Calculated properties

* CH₃CH₂OH on Mo(110) with 10.7 preadsorbed F atoms per nm², surface cell area 1.12 nm²: rev-vdW-DF2 (remark: the layer has a lower arrangement that the search missed) shortest adsorbate-to-substrate O–Mo bond distance 2.29 angstrom, C–H bond distance in the adsorbate 1.10 angstrom, intra-adsorbate C–C bond length 1.51 angstrom, C–O bond distance in the adsorbate 1.49 angstrom, O–H bond distance in the adsorbate 1.00 angstrom
* surface-bound CO₂ on (001)-oriented, Mo/N-terminated beta-phase Mo₂N: rev-vdW-DF2 shortest adsorbate-to-substrate O–Mo bond distance 2.09 angstrom, shortest adsorbate-to-substrate C–Mo bond distance 2.16 angstrom, O–C bond distance in the adsorbate 1.31 angstrom
* O₂(ads) on Mo₃Si(110) with Si termination: rev-vdW-DF2 shortest adsorbate-to-substrate O–Mo bond distance 1.95 angstrom, shortest adsorbate-to-substrate O–Si bond distance 1.72 angstrom, intra-adsorbate O–O bond length 1.49 angstrom